ordered ZrSb0.5P0.5 (P63/mmc, #194) by PBEsol + SOC -> ħω_ph at 50% of cumulative ρ(77 K) 18 meV
Er5Si3 (P63/mcm) by r2SCAN meta-GGA -> ħω_ph at 50% of cumulative ρ(77 K) 8.1 meV